First-principles data

compound, theory, remark, defect formation energy at the boundary minus that of the same defect in bulk Al3Sc [eV]
diffusion of the pair of substitutional W and a vacancy on Al sites along the Σ5 (210)[001] symmetric tilt grain boundary in L12 Al3Sc, PBEsol, not checked against measurements, -1.32